monoclinic (P21/c) Hf0.5Zr0.5O2 with La on 6.25% of the cation sites and compensating vacancies on 1.56% of the O sites, stress-free, one quasi-random Hf15Zr15La2O63 cell / LDA / tr(ε^S)/3 (static, relative): 19.1 / smallest principal static relative permittivity, strain-clamped: 15.8 / intermediate principal static dielectric constant (strain-clamped): 20.0 / largest principal static εr at constant strain: 21.5
rutile-type TiO₂ with 1 substitutional Ca on the Ti sublattice and 1 vacancy on the O sublattice per 16-formula-unit cell, lowest arrangement found, stress-free, space group Fmm2, the ideal rutile cell's axes a ≤ b, single domain at 0 K and fixed strain / r²SCAN+rVV10 with PBEsol's Born charges and ε∞ (remark: this method missed its lab check; the rutile cell can't hold a distortion that may lower it; undoped rutile TiO2 comes out much too soft) / directionally averaged static relative permittivity εr: 128 / static dielectric constant along a: 97.2 / static dielectric constant along b: 97.2 / total (ionic + electronic) dielectric constant in the c direction: 190
rocksalt-structured MgO/CaO superlattice with (110) interfaces, 2 and 2 cation planes in turn, stress-free, space group Pmmn, pseudocubic axes a ≤ b, single domain at 0 K and fixed strain / r²SCAN+rVV10 with PBEsol's Born charges and ε∞ (remark: not checked against measurements; r2SCAN+rVV10 misses the rise in permittivity seen in real (Be,Mg)O films) / directionally averaged static relative permittivity εr: 24.1 / static εr normal to the layers: 11.9 / static dielectric constant along a: 12.3 / static dielectric constant along b: 12.3 / total (ionic + electronic) dielectric constant in the c direction: 47.8
rutile TiO2 with 2 Al for Ti and 1 O vacancy in 16 formula units, lowest arrangement found, (110) film strained 50% of the way to the lattice of SnO2, space group Cm, the ideal rutile cell's axes a ≤ b, single domain at 0 K and fixed strain / r²SCAN+rVV10 with PBEsol's Born charges and ε∞ (remark: this method missed its lab check; the rutile cell can't hold a distortion that may lower it; for one orientation of the dopants; the cell is polar, so this may be a frozen ferroelectric's response; undoped rutile TiO2 comes out much too soft) / directionally averaged static relative permittivity εr: 118 / static dielectric constant perpendicular to the film: 44.0 / static dielectric constant along a: 115 / static dielectric constant along b: 115 / total (ionic + electronic) dielectric constant in the c direction: 126
P42/nmc-phase HfO₂ whose cation sites are 6.25% Lu and whose O sites are 1.56% vacant, the vacancies compensating the dopant, stress-free, one quasi-random Hf30Lu2O63 cell / r²SCAN (remark: the same calculation in r2SCAN+rVV10 missed its lab check; the tetragonal cell is distorted, and is tetragonal only on average; functionals disagree widely) / tr(ε^S)/3 (static, relative): 37.2 / smallest principal static relative permittivity, strain-clamped: 20.1 / intermediate principal static dielectric constant (strain-clamped): 37.8 / largest principal static εr at constant strain: 53.6
monoclinic P21/c ZrO₂ doped with 3.12% Te on the cation sites, stress-free, one quasi-random Zr31TeO64 cell / r²SCAN+rVV10 / tr(ε^S)/3 (static, relative): 20.3 / smallest principal static relative permittivity, strain-clamped: 16.7 / intermediate principal static dielectric constant (strain-clamped): 21.6 / largest principal static εr at constant strain: 22.7
monoclinic (P21/c) HfO2 with uncompensated vacancies on 1.56% of the O sites, clamped to the polar phase's (001) plane at +2% biaxial strain, in its own lowest orientation, Hf32O63 cell / PBEsol (remark: not checked against measurements) / tr(ε^S)/3 (static, relative): 18.2 / static permittivity normal to the film at fixed strain, with its long axis in the film's plane and its twofold axis in the film's plane: 21.0 / mean high-frequency relative permittivity: 5.10 / smallest principal static relative permittivity, strain-clamped: 15.2 / intermediate principal static dielectric constant (strain-clamped): 18.3 / largest principal static εr at constant strain: 21.1
rutile-type TiO₂ with 2 substitutional Al on the Ti sublattice and 1 vacancy on the O sublattice per 16-formula-unit cell, lowest arrangement found, (001) film clamped to the lattice of RuO2, space group Fmm2, the ideal rutile cell's axes a ≤ b, single domain at 0 K and fixed strain / LDA (remark: the same calculation in r2SCAN+rVV10 missed its lab check; the rutile cell can't hold a distortion that may lower it; functionals disagree over twofold along one direction; functionals disagree on whether it's polar; the cell is polar, so this may be a frozen ferroelectric's response; undoped rutile TiO2 comes out much too soft) / directionally averaged static relative permittivity εr: 132 / static dielectric constant perpendicular to the film: 266 / static dielectric constant along a: 65.6 / static dielectric constant along b: 65.6 / total (ionic + electronic) dielectric constant in the c direction: 266